Calculated properties

Mo<sub>3</sub>Al<sub>4</sub>Ge<sub>2</sub> (space group C2, monoclinic) by DFT-r2SCAN -> Im ε<sub>inter</sub> at ħω = 3 eV 17, Im ε<sub>inter</sub> at ħω = 5 eV 18
YbFe4Ge2 (space group P42/mnm) by DFT-r2SCAN -> Im ε<sub>inter</sub> at ħω = 0.5 eV 86, Im ε<sub>inter</sub> at ħω = 0.75 eV 54, Im ε<sub>inter</sub> at ħω = 1 eV 34, Im ε<sub>inter</sub> at ħω = 1.25 eV 26, Im ε<sub>inter</sub> at ħω = 1.5 eV 20, Im ε<sub>inter</sub> at ħω = 2 eV 15
Mg<sub>3</sub>Pd<sub>4</sub>Ga<sub>4</sub> (space group Immm, orthorhombic) by DFT-r2SCAN -> Im ε<sub>inter</sub> at ħω = 3 eV 8.4, Im ε<sub>inter</sub> at ħω = 5 eV 5.3
Sc4PS3 (space group Pm-3m) by DFT-r2SCAN -> Im ε<sub>inter</sub> at ħω = 3 eV 3.7, Im ε<sub>inter</sub> at ħω = 5 eV 7.2
tetradymite-type Hf<sub>2</sub>PTe<sub>2</sub> (space group R-3m, rhombohedral) by r2SCAN+rVV10 -> Im ε<sub>inter</sub> at ħω = 3 eV 10, Im ε<sub>inter</sub> at ħω = 5 eV 8.2
SrRh<sub>2</sub>Ga<sub>3</sub> (space group P6/mmm, hexagonal) by DFT-r2SCAN -> Im ε<sub>inter</sub> at ħω = 3 eV 7.7, Im ε<sub>inter</sub> at ħω = 5 eV 7.0
Y<sub>2</sub>SnC (space group R-3m, rhombohedral) by DFT-r2SCAN -> Im ε<sub>inter</sub> at ħω = 0.5 eV 0.00, Im ε<sub>inter</sub> at ħω = 0.75 eV 2.4, Im ε<sub>inter</sub> at ħω = 1 eV 14, Im ε<sub>inter</sub> at ħω = 1.25 eV 17, Im ε<sub>inter</sub> at ħω = 1.5 eV 20, Im ε<sub>inter</sub> at ħω = 2 eV 11
Sc2RhGa (space group P4/mmm) by DFT-r2SCAN -> Im ε<sub>inter</sub> at ħω = 0.5 eV 58, Im ε<sub>inter</sub> at ħω = 0.75 eV 37, Im ε<sub>inter</sub> at ħω = 1 eV 17, Im ε<sub>inter</sub> at ħω = 1.25 eV 14, Im ε<sub>inter</sub> at ħω = 1.5 eV 18, Im ε<sub>inter</sub> at ħω = 2 eV 13
Mg<sub>3</sub>Pd<sub>2</sub>PtIn<sub>3</sub> (space group P-62m, hexagonal) by DFT-r2SCAN -> Im ε<sub>inter</sub> at ħω = 0.5 eV 81, Im ε<sub>inter</sub> at ħω = 0.75 eV 53, Im ε<sub>inter</sub> at ħω = 1 eV 49, Im ε<sub>inter</sub> at ħω = 1.25 eV 38, Im ε<sub>inter</sub> at ħω = 1.5 eV 28, Im ε<sub>inter</sub> at ħω = 2 eV 16
Hf<sub>5</sub>PdSb<sub>3</sub> (space group P6<sub>3</sub>/mcm, hexagonal) by DFT-r2SCAN -> Im ε<sub>inter</sub> at ħω = 0.5 eV 79, Im ε<sub>inter</sub> at ħω = 0.75 eV 58, Im ε<sub>inter</sub> at ħω = 1 eV 36, Im ε<sub>inter</sub> at ħω = 1.25 eV 30, Im ε<sub>inter</sub> at ħω = 1.5 eV 23, Im ε<sub>inter</sub> at ħω = 2 eV 22
ScZnGe (space group Pnma, orthorhombic) by DFT-r2SCAN -> Im ε<sub>inter</sub> at ħω = 3 eV 18, Im ε<sub>inter</sub> at ħω = 5 eV 12
InSnSb (space group P3m1, trigonal) by r2SCAN+rVV10 -> Im ε<sub>inter</sub> at ħω = 3 eV 7.9, Im ε<sub>inter</sub> at ħω = 5 eV 3.9
LaNiRhSi<sub>2</sub> (space group I-4m2, tetragonal) by DFT-r2SCAN -> Im ε<sub>inter</sub> at ħω = 3 eV 10, Im ε<sub>inter</sub> at ħω = 5 eV 8.5
Y<sub>2</sub>Ir<sub>2</sub>Sn (space group Immm, orthorhombic) by DFT-r2SCAN -> Im ε<sub>inter</sub> at ħω = 0.5 eV 65, Im ε<sub>inter</sub> at ħω = 0.75 eV 31, Im ε<sub>inter</sub> at ħω = 1 eV 19, Im ε<sub>inter</sub> at ħω = 1.25 eV 15, Im ε<sub>inter</sub> at ħω = 1.5 eV 15, Im ε<sub>inter</sub> at ħω = 2 eV 13
NiZnSn (space group P4/nmm, tetragonal) by DFT-r2SCAN -> Im ε<sub>inter</sub> at ħω = 0.5 eV 32, Im ε<sub>inter</sub> at ħω = 0.75 eV 33, Im ε<sub>inter</sub> at ħω = 1 eV 22, Im ε<sub>inter</sub> at ħω = 1.25 eV 15, Im ε<sub>inter</sub> at ħω = 1.5 eV 13, Im ε<sub>inter</sub> at ħω = 2 eV 16
La<sub>7</sub>SiBi<sub>2</sub>N<sub>2</sub> (space group I4/mmm, tetragonal) by r2SCAN+rVV10 -> Im ε<sub>inter</sub> at ħω = 0.5 eV 40, Im ε<sub>inter</sub> at ħω = 0.75 eV 22, Im ε<sub>inter</sub> at ħω = 1 eV 18, Im ε<sub>inter</sub> at ħω = 1.25 eV 11, Im ε<sub>inter</sub> at ħω = 1.5 eV 9.5, Im ε<sub>inter</sub> at ħω = 2 eV 10
La5ScZn6 (space group Immm) by DFT-r2SCAN -> Im ε<sub>inter</sub> at ħω = 3 eV 9.0, Im ε<sub>inter</sub> at ħω = 5 eV 6.7
TaV<sub>2</sub> Laves phase (space group Fd-3m, cubic) by DFT-r2SCAN -> Im ε<sub>inter</sub> at ħω = 0.5 eV 45, Im ε<sub>inter</sub> at ħω = 0.75 eV 47, Im ε<sub>inter</sub> at ħω = 1 eV 36, Im ε<sub>inter</sub> at ħω = 1.25 eV 32, Im ε<sub>inter</sub> at ħω = 1.5 eV 36, Im ε<sub>inter</sub> at ħω = 2 eV 42
monoclinic Pt<sub>3</sub>Si by DFT-r2SCAN -> Im ε<sub>inter</sub> at ħω = 0.5 eV 60, Im ε<sub>inter</sub> at ħω = 0.75 eV 46, Im ε<sub>inter</sub> at ħω = 1 eV 35, Im ε<sub>inter</sub> at ħω = 1.25 eV 31, Im ε<sub>inter</sub> at ħω = 1.5 eV 30, Im ε<sub>inter</sub> at ħω = 2 eV 28
MgRh2Ga (space group P4/mmm) by DFT-r2SCAN -> Im ε<sub>inter</sub> at ħω = 3 eV 12, Im ε<sub>inter</sub> at ħω = 5 eV 4.9
SrAu<sub>6</sub>Zn<sub>6</sub> (space group Immm, orthorhombic) by DFT-r2SCAN -> Im ε<sub>inter</sub> at ħω = 0.5 eV 104, Im ε<sub>inter</sub> at ħω = 0.75 eV 92, Im ε<sub>inter</sub> at ħω = 1 eV 70, Im ε<sub>inter</sub> at ħω = 1.25 eV 34, Im ε<sub>inter</sub> at ħω = 1.5 eV 25, Im ε<sub>inter</sub> at ħω = 2 eV 14
HfZrAu (space group P4/mmm) by DFT-r2SCAN -> Im ε<sub>inter</sub> at ħω = 0.5 eV 46, Im ε<sub>inter</sub> at ħω = 0.75 eV 52, Im ε<sub>inter</sub> at ħω = 1 eV 32, Im ε<sub>inter</sub> at ħω = 1.25 eV 24, Im ε<sub>inter</sub> at ħω = 1.5 eV 28, Im ε<sub>inter</sub> at ħω = 2 eV 22
Mg<sub>6</sub>Rh<sub>2</sub>Pt (space group P4<sub>2</sub>/mnm, tetragonal) by DFT-r2SCAN -> Im ε<sub>inter</sub> at ħω = 3 eV 11, Im ε<sub>inter</sub> at ħω = 5 eV 4.4
hcp copper by DFT-r2SCAN -> Im ε<sub>inter</sub> at ħω = 3 eV 7.5, Im ε<sub>inter</sub> at ħω = 5 eV 6.0
HfCu<sub>3</sub>Zn (space group P2<sub>1</sub>/m, monoclinic) by DFT-r2SCAN -> Im ε<sub>inter</sub> at ħω = 0.5 eV 91, Im ε<sub>inter</sub> at ħω = 0.75 eV 61, Im ε<sub>inter</sub> at ħω = 1 eV 39, Im ε<sub>inter</sub> at ħω = 1.25 eV 34, Im ε<sub>inter</sub> at ħω = 1.5 eV 28, Im ε<sub>inter</sub> at ħω = 2 eV 17
Ti<sub>3</sub>B<sub>3</sub>N (space group Cmcm, orthorhombic) by DFT-r2SCAN -> Im ε<sub>inter</sub> at ħω = 0.5 eV 70, Im ε<sub>inter</sub> at ħω = 0.75 eV 54, Im ε<sub>inter</sub> at ħω = 1 eV 35, Im ε<sub>inter</sub> at ħω = 1.25 eV 25, Im ε<sub>inter</sub> at ħω = 1.5 eV 21, Im ε<sub>inter</sub> at ħω = 2 eV 22
Ba<sub>2</sub>CuSb<sub>3</sub> (space group Fmmm, orthorhombic) by r2SCAN+rVV10 -> Im ε<sub>inter</sub> at ħω = 0.5 eV 31, Im ε<sub>inter</sub> at ħω = 0.75 eV 15, Im ε<sub>inter</sub> at ħω = 1 eV 14, Im ε<sub>inter</sub> at ħω = 1.25 eV 11, Im ε<sub>inter</sub> at ħω = 1.5 eV 11, Im ε<sub>inter</sub> at ħω = 2 eV 15
Ca<sub>2</sub>Hg (space group Pnma, orthorhombic) by DFT-r2SCAN -> Im ε<sub>inter</sub> at ħω = 3 eV 2.3, Im ε<sub>inter</sub> at ħω = 5 eV 3.2
Nd<sub>3</sub>Ga (space group Pm-3m, cubic) by DFT-r2SCAN -> Im ε<sub>inter</sub> at ħω = 3 eV 10, Im ε<sub>inter</sub> at ħω = 5 eV 8.4
RhIrPt<sub>2</sub> (space group Pmm2, orthorhombic) by DFT-r2SCAN -> Im ε<sub>inter</sub> at ħω = 3 eV 13, Im ε<sub>inter</sub> at ħω = 5 eV 4.1
Y<sub>2</sub>CoAl (space group P4/mmm, tetragonal) by DFT-r2SCAN -> Im ε<sub>inter</sub> at ħω = 0.5 eV 23, Im ε<sub>inter</sub> at ħω = 0.75 eV 39, Im ε<sub>inter</sub> at ħω = 1 eV 24, Im ε<sub>inter</sub> at ħω = 1.25 eV 14, Im ε<sub>inter</sub> at ħω = 1.5 eV 16, Im ε<sub>inter</sub> at ħω = 2 eV 21
TiCuAuAl (space group F-43m, cubic) by DFT-r2SCAN -> Im ε<sub>inter</sub> at ħω = 0.5 eV 8.1, Im ε<sub>inter</sub> at ħω = 0.75 eV 26, Im ε<sub>inter</sub> at ħω = 1 eV 24, Im ε<sub>inter</sub> at ħω = 1.25 eV 25, Im ε<sub>inter</sub> at ħω = 1.5 eV 20, Im ε<sub>inter</sub> at ħω = 2 eV 11